DFT results

Crystal	Symmetry	Case	Method	Remark	Result	experimental value
BiLiSn	F-43m	wavelength: 250, thickness: 10	r2SCAN meta-GGA	-	CIE a* 0.00; b* (yellowness/blueness) 1; C* (CIE L*C*h) 1; solar absorption efficiency of a flat surface 6 %; visible light transmittance of a film 10 nm thick 31 %; spectral width of the hyperbolic region 0.00 eV	-
Ca2Ge2Tl	P4/mbm	-	r2SCAN meta-GGA	-	net magnetization 0.00 μ_B/atom	-
CsRbTe	P4/nmm	-	r2SCAN+rVV10	-	ΔHf -1.22 eV/atom	-
LaNi2Rh3H6	P3m1	-	r2SCAN meta-GGA	-	ΔHf -0.29 eV/atom	-
AgLuSe2	P-42_1m	-	r2SCAN meta-GGA	-	electron effective mass for density of states calculations 0.55 m0; lightest principal electron mass 0.45 m0; maximum directional electron effective mass 0.53 m0; splitting between the lowest and next conduction bands at the conduction band minimum 0.20 eV; hole density-of-states effective mass 0.55 m0; lowest hole effective mass in any crystal direction 0.55 m0	-
LuMgRh2	Fm-3m	-	r2SCAN+rVV10, from the optical spectrum	-	intraband plasma energy ħω_p 5.67 eV	-
ordered K0.5Li2.5Sn	R-3m	-	r2SCAN meta-GGA	-	energy width ΔE of the transparent range above the lowest plasmon resonance 0.00 eV; spectral width of the hyperbolic region 0.00 eV; C* (CIE L*C*h) 16; color coordinate L* 59; CIE a* -12; b* (yellowness/blueness) -10	-
Rb4WO5	Cm	-	r2SCAN meta-GGA	-	high-frequency dielectric constant ε∞ 2.71; min ω_opt(Γ) -34 cm-1; highest zone-centre vibrational frequency including the LO shift 866 cm-1	-
CdCrO4	Pmn21	-	r2SCAN+rVV10	-	net magnetization 0.00 μ_B/atom	-
LaPPd	P6_3/mmc	-	r2SCAN+rVV10	-	net magnetization 0.00 μ_B/atom	-
AlCdSSb	R3m	-	r2SCAN+rVV10	-	calculated Kane energy parameter of the lowest vertical band-to-band transition 0.76 eV	-
Mg2TiO4	Pnma	-	r2SCAN meta-GGA	-	net magnetization 0.00 μ_B/atom	-
Ni2F5	Cmmm	-	r2SCAN+U	-	atomic volume 12.8 Å3/atom	-
CsI4Li2Tl	P-4m2	-	r2SCAN meta-GGA	-	calculated minimum direct band gap 3.54 eV	-
hexagonal HoInO3	-	-	r2SCAN meta-GGA	4f moments left out	net magnetization 0.00 μ_B/atom	-
α-SnSe	Pnma	-	r2SCAN meta-GGA	-	electron effective mass for density of states calculations 0.44 m0; lightest principal electron mass 0.16 m0; maximum directional electron effective mass 0.23 m0; splitting between the lowest and next conduction bands at the conduction band minimum 0.78 eV; hole density-of-states effective mass 0.58 m0; lowest hole effective mass in any crystal direction 0.20 m0	hole mass 0.15 m_e (orthorhombic, density-of-states)